- wurtzite ZnO (P63mc), Cu on Zn's site next to interstitial H, charge +1, spin 1/2, about Cs symmetry, nucleus: O with 4 Zn at 1.97 to 1.98 Å, 5.14 Å from the atom with the most spin: PBEsol on HSE06 geometries isotropic ¹⁷O hyperfine constant A_iso -2.12 MHz, A_dip(¹⁷O) (A∥ = A_iso + 2A_dip) -2.01 MHz, ¹⁷O quadrupolar coupling constant C_Q -0.65 MHz, net spin within the atom's Voronoi cell 0.012 electrons
- amorphous InGaZnO_x (In/Ga/Zn molar ratio 2/1/3), In atom (neighbours O at 2.08, 2.12, 2.19, 2.29 and 2.40 Å; nearest metal Zn at 3.35 Å; 4.86 Å from the defect) at an O vacancy (charge +1; the missing O was bonded to 1 Ga and 3 Zn; nearest metals Ga at 1.8 Å, Zn at 1.9 Å, Zn at 2.4 Å, Zn at 2.4 Å and Zn at 3.3 Å): LAK on r²SCAN geometries (remark: a learned potential made the glass; it may ionize in a larger cell; this form is never the stable one in HSE06) l = 0 component of the spin population in the atom's PAW augmentation sphere 0.003 electrons, p-projected spin density integrated over the atomic PAW sphere 0.002 electrons, local d spin magnetization in the PAW sphere 0.001 electrons